Relaxed structures from a DFT study of interstitial H near the interface of SiO2 on Ge(001)

They can include metastable forms and reference structures, such as a clean host or a free molecule. Learned potentials proposed many of the starting structures, and made any amorphous part.

A periodic cell (Ge96H5O71Si30, charge -1), relaxed in r2SCAN:
202
Lattice="11.3532 0 0 0 11.3532 0 -0.0758 -0.4005 28.642" pbc="T T T"
O 11.253 5.588 0.339
O 5.62 11.24 0.413
Ge 10.012 4.281 0.732
Ge 9.786 10.143 0.704
Ge 7.162 6.799 0.859
Ge 6.719 1.126 1.05
Ge 3.617 3.699 1.086
Ge 1.005 6.689 1.149
Ge 4.509 10.054 1.117
Ge 1.941 1.88 1.204
Ge 11.152 8.568 2.188
Ge 11.331 2.867 2.325
Ge 5.728 8.318 2.285
Ge 2.862 -0.025 2.439
Ge 8.44 -0.029 2.353
Ge 5.496 2.788 2.355
Ge 8.576 5.49 2.376
Ge 2.661 5.473 2.461
Ge 9.934 1.379 3.711
Ge 7.016 4.178 3.726
Ge 4.195 6.96 3.691
Ge 9.827 7.112 3.732
Ge 1.327 9.852 3.671
Ge 7.099 9.788 3.757
Ge 4.268 1.322 3.9
Ge 1.323 4.114 3.942
Ge 8.455 2.752 5.13
Ge 2.762 8.415 5.09
Ge 11.292 11.26 5.143
Ge 5.601 5.57 5.16
Ge 11.254 5.658 5.169
Ge 8.486 8.448 5.238
Ge 5.685 11.214 5.208
Ge 2.815 2.731 5.284
Ge 1.351 1.304 6.604
Ge 7.089 1.321 6.598
Ge 4.226 4.174 6.647
Ge 9.842 4.21 6.561
Ge 1.364 7.024 6.585
Ge 7.025 6.999 6.574
Ge 4.178 9.817 6.556
Ge 9.902 9.866 6.626
Ge 8.485 -0.076 8.029
Ge 5.656 2.736 8.02
Ge 11.287 2.78 7.959
Ge 2.779 5.599 8.011
Ge 8.438 5.594 8.008
Ge 5.601 8.408 7.974
Ge 11.316 8.436 8.028
Ge 2.773 11.239 7.998
Ge 4.206 1.305 9.409
Ge 9.894 1.373 9.397
Ge 1.358 4.167 9.417
Ge 7.059 4.164 9.441
Ge 4.205 7.01 9.418
Ge 9.874 7.004 9.433
Ge 7.022 9.833 9.39
Ge 1.367 9.856 9.45
Ge 5.616 -0.119 10.828
Ge 11.294 -0.027 10.818
Ge 2.782 2.724 10.824
Ge 8.484 2.741 10.836
Ge 5.622 5.584 10.825
Ge 11.299 5.577 10.847
Ge 2.81 8.44 10.827
Ge 8.434 8.441 10.828
Ge 7.059 1.294 12.219
Ge 4.225 4.135 12.222
Ge 1.389 7.035 12.213
Ge 9.827 9.939 12.2
Ge 1.361 1.334 12.288
Ge 9.902 4.122 12.264
Ge 7.014 7.015 12.256
Ge 4.203 9.839 12.286
Ge 11.302 8.556 13.513
Ge 5.662 2.69 13.624
Ge 2.819 5.576 13.594
Ge 8.449 5.55 13.593
Ge 2.756 -0.115 13.701
Ge 8.417 -0.074 13.738
Ge 11.299 2.722 13.745
Ge 5.595 8.416 13.725
Ge 9.926 7.045 14.807
Ge 7.087 4.099 15.035
Ge 4.197 1.317 15.06
Ge 1.361 4.254 15.061
Ge 4.158 6.985 15.119
Ge 1.35 9.813 15.135
Ge 9.856 1.312 15.21
Ge 6.995 9.818 15.179
Ge 0.412 6.24 16.147
Ge 3.051 3.053 16.311
Ge 2.256 7.899 16.347
Ge 8.717 8.488 16.312
Ge 5.485 5.331 16.361
Ge 5.533 -0.084 16.542
Ge 8.795 3.102 16.482
Ge 11.024 10.947 16.554
H 9.866 4.178 16.665
O 9.984 9.561 16.886
O 4.212 4.242 16.953
O 6.633 1.012 17.395
O 10.884 6.169 17.696
O 2.388 2.364 17.82
O 6.474 5.718 17.8
O 8.272 7.698 17.826
H 2.507 8.193 17.824
O 4.575 10.475 17.84
O 5.689 8.129 18.109
O 8.357 2.74 18.175
O 11.293 0.014 18.27
Si 6.919 7.124 18.475
Si 7.022 1.961 18.646
O 1.28 4.594 18.693
Si 5.145 9.411 18.928
O 5.846 2.999 18.997
Si 2.147 3.302 19.109
Si 0.095 5.615 19.095
O 8.919 10.633 19.336
Si 10.522 10.755 19.563
O 3.508 3.858 19.745
O 10.263 4.824 19.84
O 6.381 10.015 19.751
O 11.009 9.258 19.93
O 7.234 1.121 20.005
O 0.693 6.846 19.957
O 4.028 8.896 19.959
O 7.187 7.062 20.092
Si 5.041 3.741 20.16
Si 7.607 10.923 20.226
O 1.425 2.481 20.301
O 5.513 5.242 20.439
O 10.806 0.368 20.83
Si 0.441 8.192 20.816
Si 9.497 4.247 21.13
Si 6.803 5.878 21.144
O 9.49 2.631 21.175
O 7.98 4.773 21.153
Si 3.373 8.374 21.334
O 1.836 8.865 21.295
O 3.348 6.747 21.425
O 5.159 2.999 21.599
O 1.631 4.581 21.845
O 7.866 10.634 21.788
Si 10.381 1.485 21.91
Si 1.54 2.94 21.857
O 11.033 7.738 22.176
O 10.314 4.783 22.417
Si 2.657 5.698 22.459
O 0.297 2.227 22.58
O 2.849 2.419 22.63
O 4.168 9.011 22.591
O 6.425 6.327 22.668
Si 4.213 3.249 22.892
O 9.589 0.746 23.115
O 3.835 4.813 23.149
Si 8.128 0.068 23.179
O 7.059 1.261 23.372
O 4.769 0.076 23.539
O 1.807 6.636 23.47
Si 0.368 7.392 23.609
Si 9.94 5.099 23.947
Si 4.316 9.928 23.917
O 8.372 5.355 23.975
Si 5.691 1.206 24.226
O 4.972 2.648 24.165
Si 7.094 6.281 24.166
O 10.748 6.407 24.435
O 0.56 8.794 24.368
O 7.944 10.357 24.379
O 7.539 7.785 24.521
O 2.879 10.073 24.617
O 10.214 3.828 24.887
O 5.48 9.334 24.887
Si 7.083 9.207 25.128
Si 1.613 9.454 25.389
O 6.332 5.63 25.458
O 6.001 0.886 25.789
O 8.315 2.098 25.869
Si 9.387 3.283 26.163
O 2.182 8.286 26.346
O 0.837 10.581 26.26
H 9.761 8.126 26.625
Si 6.926 1.865 26.698
O 8.463 4.535 26.733
O 7.486 9.232 26.704
O 6.168 3.3 26.796
Si 6.827 4.787 26.791
O 10.579 2.639 27.062
H 10.33 1.863 27.58
Si 8.691 8.531 27.566
Si 2.397 8.329 27.945
Si 0.804 10.853 27.866
O 7.318 1.282 28.139
O 1.668 0.824 28.172
O 6.314 5.491 28.158
H 3.889 3.656 28.288
O 3.896 8.806 28.286
O 8.214 7.276 28.441
O 10.693 -0.299 28.533
O 2.028 6.886 28.517
O 1.397 9.485 28.552

A periodic cell (Ge96H5O71Si30, charge +1), relaxed in r2SCAN:
202
Lattice="11.3532 0 0 0 11.3532 0 -0.0758 -0.4005 28.642" pbc="T T T"
O 0.027 5.669 0.355
O 5.844 11.04 0.499
Ge 9.849 10.115 0.602
Ge 6.925 6.855 0.802
Ge 6.375 1.289 0.908
Ge 10.281 4.377 0.873
Ge 2.001 1.856 1.099
Ge 3.587 3.747 1.052
Ge 1.136 6.804 1.144
Ge 4.511 9.995 1.085
H 7.784 0.985 1.803
Ge 8.455 5.477 2.146
Ge 11.171 8.578 2.161
Ge 0.061 2.74 2.302
Ge 5.638 8.281 2.343
Ge 2.867 11.3 2.367
Ge 5.351 2.822 2.461
Ge 2.683 5.496 2.466
Ge 8.655 11.107 2.48
Ge 9.83 7.018 3.601
Ge 7.085 4.108 3.667
Ge 1.361 9.819 3.653
Ge 10.01 1.328 3.764
Ge 4.202 6.907 3.762
Ge 7.06 9.728 3.766
Ge 4.204 1.242 3.924
Ge 1.321 4.107 3.903
Ge 8.483 2.697 5.127
Ge 5.666 5.509 5.144
Ge 11.231 5.615 5.137
Ge 2.765 8.38 5.108
Ge 8.495 8.344 5.168
Ge 0.026 11.216 5.172
Ge 5.682 11.181 5.218
Ge 2.775 2.693 5.276
Ge 7.094 1.28 6.591
Ge 4.242 4.124 6.604
Ge 9.851 4.169 6.558
Ge 7.05 6.946 6.576
Ge 1.349 6.983 6.566
Ge 4.185 9.774 6.566
Ge 9.916 9.792 6.563
Ge 1.37 1.275 6.65
Ge 5.652 2.694 8.009
Ge 11.285 2.743 7.973
Ge 8.453 5.548 8.013
Ge 2.791 5.556 7.974
Ge 5.616 8.36 7.967
Ge 11.312 8.392 8.016
Ge 2.799 11.201 8.016
Ge 8.5 11.206 7.988
Ge 4.224 1.266 9.419
Ge 9.894 1.31 9.381
Ge 1.379 4.128 9.404
Ge 7.056 4.125 9.432
Ge 4.21 6.963 9.401
Ge 9.883 6.963 9.432
Ge 1.37 9.813 9.44
Ge 7.038 9.785 9.377
Ge 11.299 -0.076 10.815
Ge 2.793 2.687 10.823
Ge 8.481 2.688 10.814
Ge 5.62 5.543 10.824
Ge 11.322 5.541 10.832
Ge 2.813 8.392 10.812
Ge 8.442 8.397 10.826
Ge 5.637 11.191 10.82
Ge 7.066 1.255 12.213
Ge 4.226 4.099 12.23
Ge 9.914 4.079 12.23
Ge 1.401 6.992 12.211
Ge 9.838 9.887 12.2
Ge 1.368 1.293 12.281
Ge 7.017 6.977 12.254
Ge 4.212 9.796 12.264
Ge 11.315 8.501 13.514
Ge 5.667 2.651 13.619
Ge 2.818 5.54 13.606
Ge 8.465 5.508 13.573
Ge 2.767 -0.163 13.687
Ge 8.427 -0.111 13.72
Ge 11.307 2.692 13.731
Ge 5.592 8.382 13.721
Ge 9.932 6.998 14.812
Ge 4.195 1.281 15.046
Ge 7.098 4.065 15.012
Ge 1.351 4.227 15.075
Ge 4.152 6.958 15.125
Ge 1.362 9.763 15.125
Ge 9.861 1.279 15.182
Ge 6.994 9.801 15.157
Ge 0.381 6.192 16.211
Ge 3.056 3.018 16.304
Ge 5.507 5.309 16.34
Ge 8.715 8.472 16.276
Ge 2.244 7.856 16.373
Ge 5.546 -0.099 16.532
Ge 8.808 3.071 16.455
Ge 11.036 10.921 16.516
H 9.887 4.139 16.613
O 9.998 9.532 16.835
O 4.234 4.208 16.897
O 6.639 1.013 17.366
O 2.436 2.342 17.829
O 6.497 5.691 17.775
O 10.841 6.067 17.753
O 8.28 7.684 17.783
H 2.532 8.188 17.833
O 4.598 10.442 17.816
O 8.379 2.723 18.147
O 5.697 8.089 18.118
O -0.043 0.006 18.219
Si 6.944 7.097 18.455
Si 7.035 1.957 18.624
O 1.237 4.514 18.722
Si 5.169 9.39 18.918
O 5.87 3.007 18.97
Si 2.199 3.285 19.117
Si 0.124 5.595 19.161
O 8.945 10.639 19.306
Si 10.549 10.755 19.523
O 3.548 3.958 19.665
O 6.416 9.997 19.72
O 0.8 6.878 19.884
O 11.035 9.257 19.88
O 7.245 1.114 19.98
O 4.046 8.908 19.956
Si 5.063 3.767 20.121
O 10.363 4.916 20.098
O 7.271 7.032 20.059
Si 7.632 10.918 20.196
O 1.583 2.422 20.336
O 5.587 5.242 20.441
O 10.85 0.377 20.777
Si 0.48 8.199 20.764
Si 6.871 5.888 21.144
O 9.541 2.631 21.203
Si 9.553 4.245 21.314
O 8.044 4.792 21.279
Si 3.381 8.411 21.333
O 1.844 8.9 21.291
O 3.35 6.786 21.448
O 5.119 2.998 21.546
O 1.656 4.568 21.826
O 7.886 10.636 21.762
Si 10.44 1.463 21.891
Si 1.603 2.921 21.881
O 11.048 7.698 22.099
Si 2.655 5.711 22.45
O 0.355 2.192 22.574
O 6.467 6.397 22.641
O 4.169 9.078 22.583
O 2.881 2.45 22.735
O 10.286 4.62 22.717
Si 4.246 3.3 22.877
Si 8.182 0.076 23.139
O 9.665 0.696 23.089
O 3.863 4.86 23.131
O 7.159 1.313 23.337
O 4.835 0.153 23.507
O 1.762 6.599 23.472
Si 0.356 7.418 23.556
Si 4.334 10.018 23.885
O 5.092 2.744 24.115
Si 5.776 1.287 24.158
Si 9.9 5.168 24.179
O 8.311 5.366 24.154
Si 7.049 6.347 24.159
O 0.612 8.85 24.251
O 10.674 6.559 24.445
O 7.958 10.401 24.364
O 7.535 7.834 24.53
O 2.9 10.196 24.597
O 5.477 9.413 24.876
Si 7.076 9.268 25.097
Si 1.629 9.509 25.298
O 10.214 4.16 25.414
O 6.115 5.779 25.383
O 6.069 1.025 25.741
O 8.284 2.467 26.044
O 0.805 10.588 26.199
O 2.21 8.335 26.258
Si 9.189 3.71 26.58
H 9.604 7.915 26.641
Si 6.838 2.095 26.671
O 7.468 9.302 26.684
O 5.978 3.477 26.797
Si 6.518 5.014 26.77
O 8.147 4.93 26.944
Si 8.601 8.52 27.541
Si 2.455 8.375 27.844
Si 0.823 10.874 27.792
O 9.918 3.236 27.94
O 1.691 0.858 28.07
O 7.113 1.47 28.135
O 5.92 5.766 28.087
O 3.962 8.844 28.195
H 3.978 3.664 28.283
O 2.108 6.938 28.463
O 1.473 9.528 28.484
O 10.757 -0.301 28.552
O 8.018 7.473 28.605

A periodic cell (Ge96H5O71Si30, charge +1), relaxed in HSE06:
202
Lattice="11.3532 0 0 0 11.3532 0 -0.0758 -0.4005 28.642" pbc="T T T"
O 11.299 5.644 0.38
O 5.614 11.23 0.36
Ge 9.813 10.137 0.629
Ge 6.946 6.905 0.797
Ge 6.683 1.106 1.043
Ge 3.639 3.704 1.033
Ge 2.013 1.847 1.098
Ge 10.271 4.412 1.076
Ge 1.104 6.795 1.118
Ge 4.497 10.051 1.052
Ge 11.158 8.592 2.144
Ge 8.38 5.515 2.223
Ge 5.452 2.732 2.349
Ge 5.655 8.355 2.324
Ge 8.427 11.276 2.282
Ge 0.08 2.695 2.361
Ge 2.697 5.483 2.406
Ge 2.848 11.29 2.374
Ge 9.83 7.047 3.611
Ge 1.323 9.836 3.649
Ge 9.873 1.315 3.693
Ge 6.998 4.099 3.683
Ge 4.184 6.945 3.705
Ge 7.095 9.778 3.736
Ge 4.219 1.276 3.876
Ge 1.337 4.141 3.899
Ge 8.444 2.722 5.116
Ge 5.618 5.544 5.125
Ge 11.222 5.629 5.131
Ge 2.743 8.397 5.081
Ge 11.29 11.237 5.117
Ge 2.778 2.695 5.249
Ge 8.47 8.369 5.16
Ge 5.663 11.186 5.183
Ge 9.83 4.176 6.541
Ge 4.168 9.787 6.54
Ge 1.326 1.28 6.591
Ge 7.064 1.286 6.572
Ge 4.217 4.14 6.591
Ge 1.339 6.998 6.553
Ge 7.023 6.962 6.554
Ge 9.891 9.805 6.557
Ge 11.266 2.746 7.947
Ge 5.63 2.704 7.991
Ge 2.767 5.562 7.966
Ge 8.428 5.558 7.99
Ge 5.59 8.373 7.95
Ge 11.294 8.403 8
Ge 2.76 11.209 7.974
Ge 8.47 11.217 7.977
Ge 4.189 1.272 9.387
Ge 9.875 1.315 9.365
Ge 1.352 4.13 9.387
Ge 7.037 4.13 9.416
Ge 4.191 6.968 9.388
Ge 9.859 6.97 9.411
Ge 1.351 9.821 9.424
Ge 7.009 9.794 9.365
Ge 11.278 -0.074 10.802
Ge 2.768 2.688 10.803
Ge 8.46 2.691 10.801
Ge 5.601 5.545 10.81
Ge 11.294 5.543 10.814
Ge 2.791 8.395 10.798
Ge 8.417 8.401 10.806
Ge 5.602 11.198 10.802
Ge 7.041 1.254 12.199
Ge 4.205 4.093 12.211
Ge 9.892 4.081 12.22
Ge 1.378 6.987 12.196
Ge 6.998 6.981 12.238
Ge 9.815 9.884 12.186
Ge 1.349 1.294 12.268
Ge 4.184 9.798 12.254
Ge 11.29 8.493 13.5
Ge 5.641 2.648 13.61
Ge 2.797 5.53 13.59
Ge 8.443 5.511 13.561
Ge 2.741 -0.164 13.683
Ge 8.401 -0.119 13.706
Ge 11.287 2.689 13.718
Ge 5.568 8.38 13.704
Ge 9.918 6.988 14.808
Ge 4.179 1.27 15.047
Ge 7.074 4.07 14.998
Ge 1.339 4.212 15.068
Ge 4.134 6.947 15.104
Ge 1.33 9.756 15.112
Ge 6.971 9.789 15.149
Ge 9.845 1.269 15.164
Ge 0.374 6.176 16.2
Ge 3.041 3.004 16.312
Ge 5.481 5.304 16.34
Ge 2.228 7.849 16.347
Ge 8.69 8.455 16.27
Ge 8.791 3.068 16.422
Ge 5.537 -0.106 16.54
Ge 11.004 10.905 16.512
H 9.875 4.138 16.562
O 9.933 9.551 16.831
O 4.221 4.192 16.88
O 6.629 1.004 17.371
O 2.447 2.337 17.85
O 6.44 5.688 17.791
O 10.872 6.035 17.758
O 8.262 7.631 17.759
H 2.521 8.181 17.808
O 4.608 10.439 17.835
O 8.369 2.727 18.112
O 5.711 8.1 18.141
O 11.294 -0.02 18.212
Si 6.932 7.077 18.462
Si 7.051 1.944 18.617
O 1.274 4.501 18.755
Si 5.178 9.394 18.939
O 5.888 2.974 19.012
Si 2.236 3.275 19.143
Si 0.157 5.582 19.166
O 8.967 10.576 19.356
Si 10.569 10.735 19.534
O 3.585 3.948 19.682
O 6.415 10.01 19.746
O 0.824 6.87 19.885
O 11.088 9.254 19.904
O 7.311 1.104 19.963
O 4.063 8.897 19.978
O 10.407 4.902 20.113
O 7.27 7.005 20.065
Si 5.087 3.732 20.163
Si 7.649 10.906 20.213
O 1.642 2.412 20.374
O 5.629 5.192 20.504
O 10.872 0.378 20.771
Si 0.517 8.181 20.776
O 9.573 2.627 21.229
Si 6.909 5.87 21.169
Si 9.598 4.238 21.325
O 8.1 4.799 21.304
O 1.877 8.869 21.321
Si 3.417 8.397 21.359
O 3.4 6.773 21.492
O 5.112 2.957 21.585
O 7.875 10.647 21.784
Si 10.468 1.448 21.898
Si 1.642 2.905 21.917
O 1.705 4.55 21.869
O 11.088 7.67 22.11
Si 2.702 5.695 22.488
O 0.381 2.174 22.587
O 4.202 9.08 22.599
O 10.331 4.613 22.73
O 6.529 6.368 22.678
O 2.894 2.434 22.806
Si 4.267 3.271 22.928
O 9.691 0.671 23.089
Si 8.206 0.06 23.161
O 3.899 4.836 23.175
O 7.205 1.303 23.411
O 4.884 0.146 23.547
O 1.805 6.59 23.498
Si 0.406 7.416 23.564
Si 4.365 10.015 23.903
Si 5.816 1.271 24.22
O 5.124 2.722 24.163
Si 9.96 5.172 24.18
O 8.373 5.354 24.209
Si 7.091 6.314 24.199
O 0.64 8.86 24.235
O 7.988 10.361 24.366
O 10.736 6.548 24.466
O 7.542 7.802 24.588
O 2.924 10.212 24.591
O 5.501 9.398 24.892
Si 7.096 9.251 25.123
Si 1.645 9.537 25.283
O 10.267 4.135 25.415
O 6.182 5.704 25.422
O 6.106 0.99 25.802
O 8.333 2.39 26.066
O 2.214 8.368 26.243
O 0.81 10.618 26.168
Si 9.188 3.676 26.5
H 9.665 7.978 26.617
O 7.499 9.312 26.701
Si 6.888 2.017 26.762
Si 6.558 4.955 26.82
O 6.054 3.413 26.861
O 8.204 4.855 26.994
Si 8.65 8.527 27.54
Si 2.402 8.373 27.834
Si 0.788 10.885 27.766
O 9.971 3.142 27.923
H 10.054 2.176 27.973
O 1.609 0.89 28.068
O 5.966 5.709 28.124
O 7.27 1.436 28.206
H 3.894 3.636 28.227
O 3.902 8.773 28.248
O 1.972 6.928 28.371
O 10.691 -0.285 28.472
O 8.069 7.384 28.503
O 1.429 9.545 28.458

A periodic cell (Ge96H5O71Si30, net moment 1 μB), relaxed in HSE06:
202
Lattice="11.3532 0 0 0 11.3532 0 -0.0758 -0.4005 28.642" pbc="T T T"
O 11.24 5.597 0.4
O 5.603 11.232 0.388
Ge 9.801 10.138 0.665
Ge 7.056 6.857 0.835
Ge 6.694 1.111 1.037
Ge 10.113 4.333 0.976
Ge 3.626 3.701 1.057
Ge 1.033 6.728 1.134
Ge 4.499 10.048 1.092
Ge 1.977 1.86 1.151
Ge 11.153 8.581 2.168
Ge 5.472 2.758 2.348
Ge 5.693 8.338 2.31
Ge 8.429 11.299 2.312
Ge 0.04 2.769 2.363
Ge 2.675 5.48 2.429
Ge 8.456 5.544 2.353
Ge 2.853 11.309 2.411
Ge 9.895 1.344 3.704
Ge 6.991 4.137 3.716
Ge 4.185 6.954 3.697
Ge 9.829 7.106 3.696
Ge 1.321 9.845 3.663
Ge 7.096 9.787 3.751
Ge 4.242 1.304 3.89
Ge 1.332 4.135 3.925
Ge 8.445 2.739 5.125
Ge 5.599 5.56 5.149
Ge 2.75 8.408 5.086
Ge 11.286 11.251 5.132
Ge 11.234 5.649 5.153
Ge 8.475 8.428 5.218
Ge 5.671 11.204 5.196
Ge 2.797 2.719 5.271
Ge 9.832 4.197 6.55
Ge 4.17 9.805 6.547
Ge 1.335 1.296 6.596
Ge 7.072 1.307 6.588
Ge 4.217 4.162 6.628
Ge 1.349 7.015 6.571
Ge 7.019 6.985 6.566
Ge 9.894 9.85 6.606
Ge 8.472 -0.096 8.012
Ge 5.641 2.724 8.009
Ge 11.272 2.768 7.952
Ge 2.767 5.586 7.993
Ge 8.429 5.579 7.999
Ge 5.591 8.394 7.963
Ge 11.303 8.424 8.017
Ge 2.762 11.227 7.984
Ge 4.193 1.291 9.397
Ge 9.881 1.353 9.385
Ge 1.349 4.152 9.402
Ge 7.045 4.151 9.429
Ge 4.194 6.994 9.405
Ge 9.862 6.991 9.42
Ge 1.356 9.843 9.438
Ge 7.01 9.818 9.378
Ge 5.603 -0.134 10.816
Ge 11.281 -0.047 10.81
Ge 2.77 2.709 10.811
Ge 8.467 2.722 10.822
Ge 5.607 5.568 10.816
Ge 11.291 5.564 10.829
Ge 2.795 8.421 10.813
Ge 8.421 8.424 10.815
Ge 7.045 1.277 12.209
Ge 4.211 4.115 12.213
Ge 9.892 4.107 12.242
Ge 1.378 7.014 12.204
Ge 7.001 7.003 12.245
Ge 9.815 9.915 12.19
Ge 1.351 1.317 12.276
Ge 4.187 9.822 12.27
Ge 11.29 8.527 13.504
Ge 5.645 2.671 13.615
Ge 8.439 5.535 13.575
Ge 2.803 5.554 13.586
Ge 2.741 -0.136 13.692
Ge 8.403 -0.096 13.72
Ge 11.288 2.708 13.728
Ge 5.576 8.401 13.711
Ge 9.916 7.019 14.805
Ge 7.074 4.088 15.011
Ge 4.182 1.294 15.053
Ge 1.347 4.233 15.057
Ge 4.142 6.966 15.103
Ge 1.331 9.786 15.12
Ge 9.848 1.291 15.181
Ge 6.975 9.805 15.161
Ge 0.392 6.208 16.162
Ge 3.039 3.029 16.31
Ge 5.475 5.319 16.347
Ge 2.239 7.875 16.335
Ge 8.695 8.473 16.288
Ge 8.789 3.086 16.441
Ge 5.531 -0.093 16.542
Ge 11.006 10.926 16.53
H 9.868 4.16 16.596
O 9.94 9.568 16.848
O 4.212 4.216 16.905
O 6.625 1.013 17.377
O 10.884 6.099 17.716
O 2.409 2.356 17.832
O 6.441 5.71 17.79
O 8.256 7.659 17.783
H 2.512 8.185 17.806
O 4.593 10.461 17.84
O 8.36 2.734 18.13
O 5.696 8.121 18.125
O 11.289 -0.006 18.236
Si 6.917 7.102 18.466
Si 7.039 1.953 18.625
O 1.287 4.558 18.721
Si 5.161 9.407 18.936
O 5.872 2.984 19.008
Si 2.191 3.291 19.125
Si 0.13 5.602 19.122
O 8.948 10.597 19.353
Si 10.549 10.748 19.549
O 3.552 3.894 19.712
O 6.399 10.016 19.747
O 0.755 6.865 19.916
O 11.059 9.264 19.921
O 7.282 1.111 19.973
O 10.334 4.86 19.96
O 4.05 8.9 19.973
O 7.22 7.033 20.075
Si 5.067 3.731 20.165
Si 7.631 10.914 20.218
O 1.528 2.451 20.335
O 5.573 5.212 20.475
O 10.841 0.381 20.795
Si 0.484 8.19 20.797
O 9.532 2.633 21.199
Si 9.551 4.247 21.217
O 8.044 4.792 21.22
Si 6.856 5.874 21.156
Si 3.4 8.384 21.35
O 1.863 8.866 21.308
O 3.379 6.76 21.463
O 5.136 2.973 21.594
O 7.868 10.643 21.785
Si 10.424 1.471 21.9
Si 1.59 2.925 21.885
O 1.675 4.566 21.855
O 11.069 7.708 22.144
Si 2.684 5.694 22.475
O 0.336 2.205 22.582
O 10.333 4.711 22.555
O 4.188 9.042 22.599
O 2.869 2.423 22.715
O 6.482 6.343 22.674
Si 4.237 3.255 22.911
O 9.64 0.711 23.095
Si 8.168 0.065 23.168
O 3.868 4.819 23.164
O 7.131 1.28 23.393
O 4.83 0.107 23.54
O 1.809 6.609 23.485
Si 0.394 7.404 23.587
Si 4.348 9.969 23.911
Si 9.958 5.135 24.052
O 8.383 5.353 24.082
Si 5.753 1.235 24.223
O 5.042 2.678 24.165
Si 7.103 6.296 24.183
O 0.613 8.825 24.304
O 10.746 6.48 24.45
O 7.973 10.358 24.369
O 7.547 7.793 24.546
O 2.912 10.143 24.609
O 5.5 9.365 24.887
O 10.254 3.963 25.125
Si 7.098 9.227 25.121
Si 1.641 9.494 25.338
O 6.285 5.666 25.454
O 6.052 0.934 25.793
O 8.33 2.228 25.95
O 0.833 10.596 26.215
Si 9.319 3.451 26.326
O 2.212 8.329 26.298
H 9.72 8.038 26.622
Si 6.916 1.936 26.722
O 7.503 9.267 26.697
O 6.122 3.352 26.825
Si 6.723 4.86 26.815
O 8.365 4.66 26.882
O 10.347 2.881 27.474
Si 8.676 8.522 27.551
H 10.253 1.94 27.664
Si 0.802 10.86 27.816
Si 2.39 8.334 27.894
O 1.639 0.849 28.123
O 7.293 1.353 28.167
O 6.164 5.582 28.152
H 3.891 3.645 28.255
O 3.888 8.748 28.3
O 1.952 6.892 28.424
O 10.695 -0.303 28.493
O 8.141 7.329 28.475
O 1.416 9.508 28.508
